- electron-impact production of Cl⁺ from gaseous TeCl with neutral Te and 2 free electrons in the final state: ωB97M-V//ωB97X-D3(BJ) (remark: not checked against measurements) thermochemical threshold energy at 0 K 15.64 eV
- gas-phase reaction AsI3 + NH3 → AsI2(NH2) + HI: PBE0-D3(BJ) (remark: not checked against measurements; the saddle lies below the separated products; the barrier from the reactants' complex may be much higher) activation enthalpy at 298 K (one step, from separated reactants) 49.6 kJ/mol, activation entropy at 298 K and 1 bar (one step, from separated reactants) -137 J/(mol K)
- hydroxylated α-cristobalite SiO2(101) with 4.9 single silanols per nm², reaction Hf-O-H* + Sn(NMe2)4 → Hf-O-Sn(NMe2)3* + HNMe2 (next cycle's ligand exchange; following O-H* + HfCl4 → O-HfCl3* + HCl and then O-HfCl3* + H2O → O-HfCl2(OH)* + HCl and then O-HfCl2(OH)* + H2O → O-HfCl(OH)2* + HCl and then O-HfCl(OH)2* + H2O → O-Hf(OH)3* + HCl; the grafted Hf is bonded to one O and one OH of the surface), periodic surface cell, 1.63 nm²: r2SCAN+rVV10 (remark: not checked against measurements) adsorption energy before reaction (negative if bound) -1.67 eV, reaction energy (from the separated reactants to the separated products) -1.18 eV, reaction energy (from the separated reactants to the separated products, at the best site found) -1.42 eV, reaction energy (from the separated reactants to the adsorbed products, before desorption) -2.43 eV, desorption energy of the gaseous product 1.25 eV
- gas-phase ligand exchange Ru(CH3)Cp(CO)2 + SiH2Cl2 → RuCpCl(CO)2 + SiH2ClCH3: r2SCAN-D4//ωB97X-D3(BJ) (remark: not checked against measurements) reaction enthalpy at 298 K -5.5 kJ/mol
- Y/Nb-codoped HfO2 in the antipolar Pbca phase, 3.12 cation% Y and 3.12 cation% Nb, relaxed lattice parameters and positions (zero stress), one Hf30YNbO64 SQS, no configurational averaging: r2SCAN+rVV10 mean Bader charge of Y 2.25 e, mean Bader charge of Hf 2.73 e, mean Bader charge of Nb 2.88 e, mean Bader charge of O -1.36 e
- oxygen vacancy near the a-HfO2/a-In3GaZn2O8 interface, 6.4 angstroms inside the In3GaZn2O8 (amorphous) from interface 1: HISS (remark: one site in one model; shallow levels aren't counted; a lower structure may be missing) stable charge across the gap of amorphous In3GaZn2O8 2 e
- m-zirconia, Zr vacancy, charge -1, spin 1/2, about C1 symmetry, nucleus: O with 2 Zr at 1.92 to 1.97 Å, 2.57 Å from the atom with the most spin: r2SCAN on HSE06 geometries (remark: the state is in doubt; in a test radical the isotropic part was over 25% off the all-electron value) isotropic ¹⁷O hyperfine coupling a -6.31 MHz, axial ¹⁷O hyperfine coupling b (A∥ = a + 2b) -4.43 MHz
- Ga-doped monoclinic Hf0.5Zr0.5O2 (P21/c) with Ga on 12.5% of cation sites and charge-compensating vacancies on 3.12% of O sites, relaxed lattice parameters and positions (zero stress), one Hf14Zr14Ga4O62 SQS, no configurational averaging: r2SCAN+rVV10 (remark: not checked against measurements) mean optical permittivity 4.60
- silicon (Si), interstitial Cl atom next to a lattice vacancy, total magnetic moment 1 μB for q = +2 and 0 μB for q = +1: r2SCAN + one-dimensional multiphonon theory with HSE06 coupling (remark: may be a broken-symmetry spin state; one charge would lose its carrier to a band; such values missed their lab check badly, and real capture can be far faster) direct multiphonon capture cross-section at 300 K (hole capture at charge +1) 1.5e-16 cm²
- amorphous InGaZnO_x (In/Ga/Zn molar ratio 4/1/1), In atom (neighbours O at 2.07, 2.07, 2.13, 2.16 and 2.42 Å; nearest metal In at 3.31 Å; 2.84 Å from the defect) at interstitial H (charge +1; as a hydroxyl; nearest metals In at 2.7 Å, In at 2.7 Å, In at 2.8 Å, In at 3.0 Å and In at 3.1 Å): LAK on r2SCAN geometries (remark: such values missed their lab check, which had only other elements; a learned potential made the glass; the structure isn't a minimum in HSE06; includes a lasting rearrangement of the glass) quadrupole coupling C_Q of ¹¹⁵In 203 MHz, field-gradient asymmetry η 0.89
- cleavage of the Si–Si bond in the Si cluster model SiH2(OH)-SiH2F by aqueous OH⁻, extra explicit waters: 3, etchant: 1 M, mechanism: associative: r2SCAN-D4/SMD//B3LYP-D4 (remark: this method missed its lab check) Gibbs energy of the reactant complex relative to the separated reactants (25 °C) -18.1 kJ/mol, Gibbs energy of the first transition state relative to the separated reactants (Si-O forms and H transfer, 25 °C) 27.5 kJ/mol, Gibbs energy of the first intermediate relative to the separated reactants (adduct, 25 °C) -12.2 kJ/mol, Gibbs energy of the second transition state relative to the separated reactants (Si-Si breaks, 25 °C) 19.3 kJ/mol, Gibbs energy of the second intermediate relative to the separated reactants (with the bond broken and a new group on the center, 25 °C) -14.4 kJ/mol, Gibbs energy of the third transition state relative to the separated reactants (H transfer, 25 °C) -20.2 kJ/mol
- interfacial Zn in the Ru(0001)/N-TiN(111) coincidence interface (N-terminated TiN), 1 solute per 1.01 nm², 16:13 surface unit cell match, twist angle 13.9°, TiN strain 0.3% and 0.3%: RPBE (remark: the same calculation in r2SCAN missed its lab check; an idealized interface, with no sites tried inside the TiN) Rice-Wang change in the work of separation per solute atom (negative if embrittling) (solute on the TiN fracture surface) -0.07 eV
- a Si dangling bond (backed by two Si and one O) near the interface of HfO2/SiO2 on Si(001), 0.5 Å into the Si from interface 4, the lower (001) face of Si against SiO2, total charge 0, reaction: Si-H → bare Si + H in a nearby bond: RPBE + transition-state theory with a kT/h prefactor (remark: one path at one site in one model; the bonds that change differ from those named; the same calculation in HSE06 missed its lab check) log10 of the zero-point-corrected forward rate per second (at 125 °C) -18.8, log10 of the zero-point-corrected forward rate per second (at 400 °C) -5.6, log10 of the zero-point-corrected reverse rate per second (at 125 °C) 4.1, log10 of the zero-point-corrected reverse rate per second (at 400 °C) 7.9
- reaction Co(acac)* + H* → Co* + Hacac* on Al/Co-terminated CoAl(110), Hacac: acetylacetone (enol), acac: acetylacetonate: r2SCAN+rVV10//rev-vdW-DF2 (remark: the same calculation in rev-vdW-DF2 missed its lab check; the energy of spin polarization is rev-vdW-DF2's; the program warned about an electronic state; may be too high, as its change with spin is borrowed; only an estimate, as no saddle converged; the slab's lower magnetic state isn't used) activation barrier from the separately adsorbed reactants 2.71 eV
- wurtzite GaN in P63mc, Fe on Ga's site next to interstitial H, charge +1, spin 5/2, about C3v symmetry, nucleus: N with 4 Ga at 2.01 to 2.08 Å and 1 Fe at 2.21 Å, 2.21 Å from the atom with the most spin: HSE06 principal ¹⁴N hyperfine value (smallest in size) 5.04 MHz, principal ¹⁴N hyperfine value (middle in size) 5.04 MHz, principal ¹⁴N hyperfine value (largest in size) 7.88 MHz, core-polarization part of the isotropic ¹⁴N hyperfine coupling -1.36 MHz
- Rh3Pb2Se2 in R-3m, r2SCAN structure: r2SCAN + Boltzmann transport with a constant relaxation time (remark: this method missed its lab check on Hall coefficients for a constant mean free path; the mean Hall coefficient's sign depends on the scattering that is assumed) ordinary weak-field Hall coefficient at 295 K (negative if electron-like) (field along a) 2.88 ×10⁻¹⁰ m³/C, ordinary weak-field Hall coefficient at 295 K (negative if electron-like) (field along c) 4.74 ×10⁻¹⁰ m³/C, ordinary weak-field Hall coefficient at 295 K (negative if electron-like) (averaged over directions) 3.50 ×10⁻¹⁰ m³/C
- orthorhombic dinickel silicide (Ni2Si) in #62, (100) surface, outer planes as cut: Ni/Ni/Ni/Ni at depths of 0.0/0.6/1.1/1.7 Å, axes: 5.0 × 3.7 × 7.0 Å: rev-vdW-DF2 (remark: not checked against measurements) work function 4.78 eV [measured: Ni2Si (Pnma): work function 4.9 eV]
- gaseous PtF2, name: platinum difluoride: binary-encounter-Bethe (BEB) theory on Hartree-Fock orbitals with an ωB97M-V threshold (remark: not checked against measurements; Hartree-Fock's electronic state may differ from DFT's) total electron-impact ionization cross section at 12 eV 0.0190 Å², total electron-impact ionization cross section at 15 eV 0.216 Å², total electron-impact ionization cross section at 20 eV 1.15 Å², total electron-impact ionization cross section at 30 eV 3.20 Å², total electron-impact ionization cross section at 50 eV 5.27 Å², total electron-impact ionization cross section at 70 eV 6.07 Å²
- cyclo[CCCH2CHCCHCHCH2]* on Rh(211): rev-vdW-DF2 (remark: this method missed its lab check) formation energy (against CH4(g) and H2(g)) 7.31 eV
- the gas-phase reaction SiCl3(NEt2) → SiCl3 + NEt2: a collision-limit estimate on CCSD(T)//PBE0-D3(BJ) (remark: not checked against measurements) log10 of an upper bound on the high-pressure rate constant in s⁻¹ (200 °C) -25.6, log10 of an upper bound on the high-pressure rate constant in s⁻¹ (300 °C) -17.7, log10 of an upper bound on the high-pressure rate constant in s⁻¹ (400 °C) -12.1
- 4H-SiC(0001), with one H on each top Si atom, Cl atom (in ClMoO2; bonded to Mo) of the adsorbed product of the step Si-H* + MoO2Cl2 → Si-MoO2Cl* + HCl, coverage 1.02 per nm²: HSE06 ΔSCF on r2SCAN+rVV10 geometries (remark: not checked against measurements; the product may have lower forms) core-level Cl 2p3/2 binding-energy shift (relative to Cl bonded to Mo in gaseous MoO2Cl2) -2.12 eV
- gas-phase reaction Ni(dmap)2 → Ni(dmap) + dmap, dmap: 1-dimethylamino-2-propoxide: RPBE//PBE0-D3(BJ) (remark: not checked against measurements; a ground state's spin is unsure) reaction enthalpy at 298 K 326.4 kJ/mol
- amorphous InGaZnO_x (In/Ga/Zn molar ratio 3/1/2), O atom (bonded to 3 In and 1 Zn; 3.33 Å from the defect) at an O vacancy holding one H (charge +1; as H on metal; the missing O was bonded to 3 In and 1 Zn; nearest metals Zn at 1.8 Å, In at 2.1 Å, In at 2.5 Å, In at 2.6 Å and Zn at 3.6 Å): LAK on r2SCAN geometries (remark: such values missed their lab check; a learned potential made the glass; the sign means little, as η is near 1) quadrupole coupling C_Q of ¹⁷O 1.28 MHz
- single hydrogen atom on the (111) face of copper: transition-state theory on r2SCAN+rVV10 (remark: this method missed its lab check on barriers; only a scale, as the barrier is under 3 kT) rate per path of hopping in the easiest direction (250 °C) 7.8e+11 s⁻¹, rate per path of hopping in the easiest direction (400 °C) 1.5e+12 s⁻¹
- TaSi2 in P6222, stoichiometric crystal: RPBE + transition-state theory with r2SCAN vibrations (remark: the same calculation in r2SCAN missed its lab check on diffusion in compounds; a lower path may exist) Arrhenius activation energy at 300 °C of the net-transport (not tracer) diffusivity of whole formula units (in the basal plane) 5.79 eV, log10 of the net-transport (not tracer) diffusivity of whole formula units in cm²/s at 100 °C (in the basal plane) -78.0, log10 of the net-transport (not tracer) diffusivity of whole formula units in cm²/s at 300 °C (in the basal plane) -50.6, log10 of the net-transport (not tracer) diffusivity of whole formula units in cm²/s at 400 °C (in the basal plane) -43.1
- gas-phase ion-pair formation e⁻ + ZnCl(OiPr) → ZnCl⁻ + OiPr⁺ (rearranged) + e⁻: PBE0-D3(BJ)//ωB97X-D3(BJ) (remark: not checked against measurements) thermochemical threshold energy at 0 K 7.00 eV
- zinc-blende Si0.5Ge0.5 in #216, Ta on the Si site, alloy with ordered site occupancy, spin-only moment 1 μ_B at charge state 0, 2 μ_B at charge state -1: r²SCAN mass-weighted displacement ΔQ between the charge states (0/-1) 0.81 amu^½ Å, largest displacement of an atom between the charge states (0/-1) 0.02 Å
- hydroxylated monoclinic HfO2(-111) with terminal and bridging OH densities of 2.3 and 2.3 nm⁻² respectively, band of the bend of CH bonded to two C (mixed with the C-C stretch of CH bonded to two C; skeletal bend at C bonded to two C and N; the 2nd highest in wavenumber of 9 such; one mode per cell) at the reacting site after the step OH* + aniline → NHPh* + H2O, supercell cross-section 1.3 nm²: PBEsol (remark: not checked against measurements; the product may have lower forms) infrared intensity (per cell, field normal to the surface) 1.5 km/mol
- Si3Ge in the P-4m2 structure with 6.25% substitution of Ge by As (7.5×10²⁰ cm⁻³), ordered alloy, periodically repeated neutral dopants, lattice constants fixed at the undoped r2SCAN values, no SOC: r²SCAN (remark: not checked against measurements) shift of the valence band edge on doping (aligned at the host's cores) -0.058 eV, spectral weight kept by the valence band edge 99 %, share of the valence band edge on As 1.5 %, shift of the conduction band edge on doping (aligned at the host's cores) -0.110 eV, spectral weight kept by the conduction band edge 94 %, share of the conduction band edge on As 5.3 %
- gas-phase reaction TeMe(OSiMe3) → TeMe + OSiMe3: PBE0-D3(BJ) (remark: not checked against measurements; spin-orbit coupling is treated only roughly) bond dissociation enthalpy at 298 K 260.3 kJ/mol, reaction entropy at 298 K and 1 bar 166 J/(mol K)
- (100) face of β-ZrF4, reaction Zr* + F* + H(Me2amd)(g) → Zr(Me2amd)* + HF(g) (Me2amd = N,N'-dimethylacetamidinate) at a top Zr atom (originally bonded to 6 F), 1.54 nm^2 surface supercell: RPBE//r2SCAN+rVV10 (remark: not checked against measurements) reaction energy of the ligand's uptake 0.77 eV
- amorphous In-Ga-Zn oxide (In:Ga:Zn = 2:1:3), O atom (bonded to 2 In and 2 Zn at 1.96 to 2.18 Å), defect-free, quenched sample 2: HSE06 on r2SCAN geometries (remark: such values missed their lab check; a learned potential made the glass) quadrupole coupling C_Q of ¹⁷O -3.43 MHz